single H_Si defect in the first atomic layer of TiSi(210) (Si/Ti termination), axes b < c < a, H sits at the side of the vacancy, whose formation is included by RPBE on rescaled rev-vdW-DF2 geometries (remark: the same calculation in rev-vdW-DF2 missed its lab check on pure metals) -> replacement energy of Si by H, with ½ H2(g) as the H source and solid Si as the Si reservoir 1.66 eV, E_seg (vs. equivalent site 5.0 Å deep, negative when this site is preferred) -0.21 eV
Sc in place of one Si atom 0.5 Å below the Si-terminated tetragonal WSi2(112) surface, Sc relaxes off the site by BEEF-vdW on rescaled rev-vdW-DF2 geometries (remark: the same calculation in rev-vdW-DF2 missed its lab check on pure metals) -> formation energy of substitutional Sc on the Si site (referenced to the elemental solids) -0.85 eV, E_seg (vs. equivalent site 4.4 Å deep, negative when this site is preferred) -1.92 eV
Pd substituting for one Si atom in the outermost layer of the Ru/Si-terminated CsCl-type RuSi(110) surface by r2SCAN+rVV10 on rescaled rev-vdW-DF2 geometries (remark: the same calculation in rev-vdW-DF2 missed its lab check on pure metals) -> formation energy of substitutional Pd on the Si site (referenced to the elemental solids) 1.55 eV, E_seg (vs. equivalent site 4.2 Å deep, negative when this site is preferred) -0.94 eV
single Ge_Co defect in the first atomic layer of CoSi2(110) (Co/Si termination) by r2SCAN+rVV10 on rescaled rev-vdW-DF2 geometries (remark: the same calculation in rev-vdW-DF2 missed its lab check on pure metals) -> Ge-for-Co substitutional energy E_subst (reference states: pure solid Ge, pure ferromagnetic solid Co) 0.34 eV, E_seg (vs. equivalent site 3.8 Å deep, negative when this site is preferred) -2.02 eV
Sc_Si defect 4.6 Å beneath the Si/Ti-terminated (131) surface of C54 TiSi2, indexed with a < b < c by BEEF-vdW on rescaled rev-vdW-DF2 geometries (remark: the same calculation in rev-vdW-DF2 missed its lab check on pure metals) -> formation energy of substitutional Sc on the Si site (referenced to the elemental solids) 1.06 eV
Sc substituting for one Ru atom in the first layer of the Ru(10-10) surface by rev-vdW-DF2 (remark: this method missed its lab check on pure metals) -> formation energy of substitutional Sc on the Ru site (referenced to the elemental solids) -2.02 eV, E_seg (vs. equivalent site 4.6 Å deep, negative when this site is preferred) -1.67 eV
B_Ni defect 4.3 Å beneath the Al-terminated (100) surface of NiAl by RPBE on rescaled rev-vdW-DF2 geometries (remark: the same calculation in rev-vdW-DF2 missed its lab check on pure metals; the clean slab may be magnetic) -> E_f(B_Ni) vs. BH3(g) − 3/2 H2(g) and FM solid Ni 2.01 eV
Nb in place of one Si atom in the top plane of the Ni/Si-terminated NiSi(010) surface, axes b < a < c by BEEF-vdW on rescaled rev-vdW-DF2 geometries (remark: the same calculation in rev-vdW-DF2 missed its lab check on pure metals) -> formation energy of substitutional Nb on the Si site (referenced to the elemental solids) 1.12 eV, E_seg (vs. equivalent site 5.0 Å deep, negative when this site is preferred) -0.74 eV
substitutional Zn on one Si site 5.3 Å below the Si-terminated ZrSi2(021) surface, c shortest, b longest axis (c < a < b) by r2SCAN+rVV10 on rescaled rev-vdW-DF2 geometries (remark: the same calculation in rev-vdW-DF2 missed its lab check on pure metals) -> formation energy of substitutional Zn on the Si site (referenced to the elemental solids) 0.77 eV
substitutional Sc on the Ta site 0.9 Å below the N-terminated ε-TaN(10-11) surface by BEEF-vdW on rescaled rev-vdW-DF2 geometries (remark: the same calculation in rev-vdW-DF2 missed its lab check on pure metals) -> formation energy of substitutional Sc on the Ta site (referenced to the elemental solids) -1.14 eV, E_seg (vs. equivalent site 3.3 Å deep, negative when this site is preferred) -0.67 eV
substitutional I replacing one Si atom at a depth of 0.6 Å beneath the Si-terminated hexagonal MoSi2(10-11) surface, I moves off-site on relaxation by r2SCAN+rVV10 on rescaled rev-vdW-DF2 geometries (remark: the same calculation in rev-vdW-DF2 missed its lab check on pure metals) -> E_f(I_Si) vs. HI(g) − 0.5 H2(g) and solid Si -0.68 eV, E_seg (vs. equivalent site 4.5 Å deep, negative when this site is preferred) -5.43 eV
substitutional Mo at the Ti site 5.1 Å below the Si/Ti-terminated Ti5Si3(0001) surface by BEEF-vdW on rescaled rev-vdW-DF2 geometries (remark: the same calculation in rev-vdW-DF2 missed its lab check on pure metals) -> formation energy of substitutional Mo on the Ti site (referenced to the elemental solids) 0.69 eV
Hf_Ni in FM Ni(111) (site depth 4.0 Å) by rev-vdW-DF2 (remark: this method missed its lab check on pure metals) -> Hf-for-Ni substitutional energy E_subst (reference states: pure solid Hf, pure ferromagnetic solid Ni) -1.21 eV
B on Ta's site in amorphous Ta50C25N25, mean over sites by RPBE on r2SCAN geometries (remark: not checked against measurements; a learned potential made the glass) -> substitutional formation energy referenced to bulk B and bulk Ta 1.89 eV
substitutional Nb at a lattice site 4.5 Å below the stepped Rh(211) surface by BEEF-vdW on rescaled rev-vdW-DF2 geometries (remark: the same calculation in rev-vdW-DF2 missed its lab check on pure metals) -> formation energy of substitutional Nb on the Rh site (referenced to the elemental solids) -1.67 eV
Ir in place of one Ta atom 2.2 Å below the Ta(110) surface by r2SCAN+rVV10 on rescaled rev-vdW-DF2 geometries (remark: the same calculation in rev-vdW-DF2 missed its lab check on pure metals) -> formation energy of substitutional Ir on the Ta site (referenced to the elemental solids) -1.59 eV, E_seg (vs. equivalent site 4.6 Å deep, negative when this site is preferred) 0.49 eV